Simulation summary

r²SCAN predicts that Au2SrSiTe3Se (space group P1) has a ρ_calc of 6.418 g/cc, an average distance from each atom to its closest neighbor of 2.550 Å, a cell length a of 6.796 Å, a lattice parameter b of 6.816 Å, a unit-cell parameter c of 7.055 Å and a mean separation ⟨d⟩ between gold and its 5 closest neighbors of 3.035 Å.
r²SCAN gives BaCu2PdO4 (space group Ama2) a ρ_calc of 7.058 g/cc, an average distance from each atom to its closest neighbor of 2.112 Å, a cell length a of 5.935 Å, a lattice parameter b of 8.311 Å, a unit-cell parameter c of 8.295 Å and a mean separation ⟨d⟩ between copper and its 4 closest neighbors of 2.069 Å.
HSE06 gives Ga7N3Sb3As (space group P1) a ρ_calc of 6.101 g/cc, an average distance from each atom to its closest neighbor of 2.188 Å, a cell length a of 6.494 Å, a lattice parameter b of 6.506 Å, a unit-cell parameter c of 6.540 Å and a mean separation ⟨d⟩ between arsenic and its 4 closest neighbors of 2.475 Å.
HSE06 predicts that Zn3Hg3SeS3Te2 (space group Cm) has a ρ_calc of 6.439 g/cc, an average distance from each atom to its closest neighbor of 2.483 Å, a cell length a of 15.53 Å, a lattice parameter b of 4.215 Å, a unit-cell parameter c of 10.05 Å and a conventional unit cell angle β of 105.7 deg.
HSE06 predicts that ZnMg3Si4N8 (space group C2) has a ρ_calc of 3.603 g/cc, an average distance from each atom to its closest neighbor of 1.825 Å, a cell length a of 6.427 Å, a lattice parameter b of 8.095 Å, a unit-cell parameter c of 6.426 Å and a conventional unit cell angle β of 90.00 deg.
r²SCAN gives TaNb3Ga2 (space group Amm2) a ρ_calc of 9.708 g/cc, an average distance from each atom to its closest neighbor of 2.818 Å, a cell length a of 4.848 Å, a lattice parameter b of 4.846 Å, a unit-cell parameter c of 8.724 Å and a mean separation ⟨d⟩ between niobium and its 10 closest neighbors of 2.844 Å.
r²SCAN predicts that Pb2Pd6Sc (space group P-62m) has a ρ_calc of 11.47 g/cc, an average distance from each atom to its closest neighbor of 2.698 Å, a cell length a of 7.629 Å, a unit-cell parameter c of 3.154 Å and a mean separation ⟨d⟩ between lead and its 11 closest neighbors of 2.923 Å.
r²SCAN gives Ga2Cu6CdMg3 (space group P3m1) a ρ_calc of 6.712 g/cc, an average distance from each atom to its closest neighbor of 2.590 Å, a cell length a of 5.062 Å, a unit-cell parameter c of 7.871 Å, a mean separation ⟨d⟩ between magnesium and its 16 closest neighbors of 2.949 Å and a mean separation ⟨d⟩ between cadmium and its 16 closest neighbors of 2.952 Å.
GGA-PBEsol predicts that Ti3Cu2AgS8 (space group R-3m) has a ρ_calc of 4.269 g/cc, an average distance from each atom to its closest neighbor of 2.289 Å, a cell length a of 6.950 Å, a unit-cell parameter c of 17.71 Å, a mean separation ⟨d⟩ between copper and its 4 closest neighbors of 2.231 Å and a mean separation ⟨d⟩ between silver and its 4 closest neighbors of 2.544 Å.
r²SCAN predicts that CuSr2SO2 (space group Immm) has a ρ_calc of 4.659 g/cc, an average distance from each atom to its closest neighbor of 2.191 Å, a cell length a of 3.775 Å, a lattice parameter b of 4.344 Å, a unit-cell parameter c of 13.16 Å and a mean O NN distance of 2.042 Å.
GGA-PBEsol gives CdZnGe2As4 (space group I-4) a ρ_calc of 5.444 g/cc, an average distance from each atom to its closest neighbor of 2.467 Å, a cell length a of 5.801 Å, a unit-cell parameter c of 11.29 Å and a mean separation ⟨d⟩ between germanium and its 4 closest neighbors of 2.451 Å.
r²SCAN gives InGa3Sc2N6 (space group R3) a ρ_calc of 5.240 g/cc, an average distance from each atom to its closest neighbor of 1.992 Å, a cell length a of 5.794 Å, a unit-cell parameter c of 16.28 Å and a mean separation ⟨d⟩ between scandium and its 4 closest neighbors of 2.073 Å.